{"compound": "beta′-MoO3", "system": "neutral V_O (site 2 of 6), 32-atom cell, Mo-rich", "method": "AM05", "remark": "doubtful: it includes the strain energy of another functional's geometry", "energy of formation [eV]": 0.81}
{"compound": "CoNi3Si8", "space_group": "Pm-3m", "system": "neutral Si-on-Ni antisite, 24-atom cell, from the pure elements", "method": "SCAN", "remark": "doubtful: it includes the strain energy of another functional's geometry", "energy of formation [eV]": 3.43}
{"compound": "Al8Se7S", "space_group": "Cm", "system": "neutral S-on-Se antisite (site 1 of 7), 32-atom cell, from the pure elements", "method": "PBE+D3(BJ)", "energy of formation [eV]": -0.52}
{"compound": "TaSiC2", "space_group": "P3m1", "system": "neutral Si interstitial, 36-atom cell, from the pure elements", "method": "PBE", "remark": "doubtful: it includes the strain energy of another functional's geometry", "energy of formation [eV]": 0.88}
{"compound": "MgO", "system": "neutral V_Mg, 32-atom cell, Mg-rich", "method": "PBEsol", "energy of formation [eV]": 8.80}
{"compound": "Ge3Si3N8", "space_group": "R3, no. 146", "system": "neutral Ge_Si, 28-atom cell, from the pure elements", "method": "LDA", "remark": "doubtful: it includes the strain energy of another functional's geometry", "energy of formation [eV]": 2.12}
{"compound": "Cd3MgSe4", "space_group": "R-3m, no. 166", "system": "neutral V_Cd (site 1 of 2), 32-atom cell, from the pure elements", "method": "SevenNet-l3i5 (machine-learned potential)", "energy of formation [eV]": 1.91}
{"compound": "Y3InP4", "space_group": "Pm-3m", "system": "neutral P vacancy (next to 2 In and 4 Y), 32-atom cell, from the pure elements", "method": "r2SCAN", "energy of formation [eV]": 1.98}
{"compound": "In3NAsSb", "space_group": "P3m1, no. 156", "system": "neutral N_i, 24-atom cell, from the pure elements", "method": "PBE", "energy of formation [eV]": 0.69}
{"compound": "ThRu3B2", "space_group": "P6/mmm, no. 191", "system": "neutral Ru_B, 36-atom cell, from the pure elements", "method": "PET-OMat-S (machine-learned potential)", "energy of formation [eV]": 3.65}
{"compound": "SnSiC2", "space_group": "P3m1, no. 156", "system": "neutral V_Si, 36-atom cell, from the pure elements", "method": "PBEsol", "energy of formation [eV]": 7.25}
{"compound": "ZrN", "space_group": "P63/mmc, no. 194", "system": "neutral V_N, 36-atom cell, Zr-rich", "method": "r2SCAN", "remark": "doubtful: it includes the strain energy of another functional's geometry", "energy of formation [eV]": -0.14}
{"compound": "HfMo2", "space_group": "Fd-3m, no. 227", "system": "neutral Mo_Hf, 24-atom cell, Hf-rich", "method": "PBE", "remark": "doubtful: it includes the strain energy of another functional's geometry", "energy of formation [eV]": 1.67}
{"compound": "ZnAl6", "space_group": "R-3m", "system": "neutral Al vacancy (site 2 of 3), 28-atom cell, Al-rich", "method": "PBE", "energy of formation [eV]": 0.83}
{"compound": "B2 NiAl", "system": "neutral V_Al, 32-atom cell, Ni-rich", "method": "MACE-MPA-0 (machine-learned potential)", "energy of formation [eV]": 1.08}
{"compound": "NbWSe4", "space_group": "P-6m2, no. 187", "system": "neutral V_Se (next to 3 W), 24-atom cell, from the pure elements", "method": "PET-OMAD-S (machine-learned potential)", "remark": "doubtful: it includes the strain energy of another functional's geometry", "energy of formation [eV]": 3.62}